DFT results

formula	space group	system	method	wavenumber of the most intense Raman band in the 50–400 cm⁻¹ region [cm⁻¹]	differential Raman cross-section per unit volume of the most intense peak between 50 and 400 cm⁻¹ [10⁻⁹ per cm and steradian]	total Raman scattering efficiency in the 50–400 cm⁻¹ range (excluding LO modes) [10⁻⁹ per cm and steradian]	area fraction of the most intense Raman band in the 50–400 cm⁻¹ range among all bands above 50 cm⁻¹ (excluding longitudinal modes) [%]	ω_max(Γ) without LO-TO splitting [cm⁻¹]
ClF4Rb	P4/m	window: 50 400	r2SCAN	76	461.3	616.9	59	527